Calculated properties

A neutral Be vacancy in Be4Se3S (P-43m) (64-atom cell) was studied in DFT-PBE (remark: doubtful: the moment doesn't fit the electron count, so bands are partly filled on this k-mesh), where its net magnetic moment of the simulation cell (spin only) equals 1.494 Bohr magnetons and its max. atomic spin moment ms equals 0.134 Bohr magnetons.

Cr substituting for Cd in CdO (Fm-3m) (6.25% Cr) was studied in AM05 (remark: doubtful: the moment doesn't fit the electron count, so bands are partly filled on this k-mesh), where its net magnetic moment of the simulation cell (spin only) equals 3.037 Bohr magnetons and its max. atomic spin moment ms equals 2.832 Bohr magnetons.

Substitutional Fe on the Zr site (Fe_Zr) in cubic perovskite BaZrO₃ (1 out of 8) was studied in SCAN (remark: doubtful: the moment doesn't fit the electron count, so bands are partly filled on this k-mesh), where its net magnetic moment of the simulation cell (spin only) equals 2.175 Bohr magnetons and its max. atomic spin moment ms equals 1.950 Bohr magnetons.

Substitutional N on the O site (N_O) (2-fold site) in kalsilite (KAlSiO₄) (P6₃, #173) (4.17% N doping) was studied in DFT-PBE, where its net magnetic moment of the simulation cell (spin only) equals 1 Bohr magnetons and its max. atomic spin moment ms equals 0.777 Bohr magnetons.

Within DFT (LDA), Ga₃Al₉O₁₆N₂ (P1, #1) (far configuration) is found to have a net magnetic moment of the simulation cell (spin only) of 2 Bohr magnetons and a max. atomic spin moment ms of 0.891 Bohr magnetons.

Within DFT-r2SCAN, Fe substituting for Ga (site 2 of 4) in Ga4AlAs5 (Cm) (1 in 12) is found to have a net magnetic moment of the simulation cell (spin only) of 5 Bohr magnetons and a max. atomic spin moment ms of 3.591 Bohr magnetons.

V substituting for Sn in normal spinel Mg2SnO4 (Fd-3m) (1 in 4) was studied in DFT-PBEsol (remark: doubtful: the moment doesn't fit the electron count, so bands are partly filled on this k-mesh), where its net magnetic moment of the simulation cell (spin only) equals 0.707 Bohr magnetons and its max. atomic spin moment ms equals 0.650 Bohr magnetons.

Substitutional H on the O site (H_O) in ZnCr₂O₄ (I4₁/amd, #141) (1 out of 16) was studied in DFT-PBE, where its net magnetic moment of the simulation cell (spin only) equals 1 Bohr magnetons and its max. atomic spin moment ms equals 3.030 Bohr magnetons.

A neutral P-on-B antisite (4-fold site) in B2NP (P3m1) (36-atom cell) was studied in DFT-PBEsol (remark: doubtful), where its net magnetic moment of the simulation cell (spin only) equals 0.101 Bohr magnetons and its max. atomic spin moment ms equals 0.013 Bohr magnetons.

Within DFT-PBE, a neutral As monovacancy (V_As) (site 1 of 5) in Ga₂Al₅P₂As₅ (Cm, #8) (42-atom simulation cell) (remark: doubtful: the moment doesn't fit the electron count, so bands are partly filled on this k-mesh) is found to have a net magnetic moment of the simulation cell (spin only) of 0.810 Bohr magnetons and a max. atomic spin moment ms of 0.064 Bohr magnetons.

A neutral H monovacancy (V_H) in α-PbO2-type MgH₂ (24-atom simulation cell) was studied in revTPSS, where its net magnetic moment of the simulation cell (spin only) equals 1.004 Bohr magnetons and its max. atomic spin moment ms equals 0.044 Bohr magnetons.

Within vdW-DF, substitutional Fe on the Co site (Fe_Co) in TiCoSb (R3m, #160) (doped with 25% iron, biaxially strained by -2% in the ordered crystal's own (111) plane) (remark: doubtful: the moment doesn't fit the electron count, so bands are partly filled on this k-mesh) is found to have a net magnetic moment of the simulation cell (spin only) of 0.625 Bohr magnetons and a max. atomic spin moment ms of 0.607 Bohr magnetons.